Computed values

MgSb2O6 [No. 136], neutral oxygen vacancy (site 1 of 2), relative to the pure elements, supercell of 36 atoms by revTPSS (remark: doubtful: it includes the strain energy of another functional's geometry) → formation energy 3.77 eV
zinc-blende CdTe [No. 216], neutral cadmium vacancy, Cd-rich case, periodic cell with 32 atoms by LDA (remark: doubtful) → formation energy 2.42 eV
Ga6N5P [No. 8], neutral gallium vacancy (site 2 of 6), 24 atoms per supercell by r²SCAN → mean outward shift of the defect site's first shell of neighbours 0.239 Å, largest shift of a host atom 0.258 Å
MoP [No. 156] by PBEsol → lattice constant a 3.209 Å, lattice constant c 3.172 Å
PbBaCs8Br12 [No. 148] by revPBE (remark: doubtful: it includes the strain energy of another functional's geometry) → formation energy -1.78 eV/atom
Hf2S [No. 194], (10-10) facet, 5.9 Å thick film by revPBE → work function 3.86 eV
zinc-blende AlP [No. 216], (110) facet, 3.9 Å thick film by PBE → electron affinity 3.75 eV
ordered Zr0.25Ti0.75N [No. 12], (010) facet, 7.6 Å thick film by PBEsol → surface energy 2.95 J/m2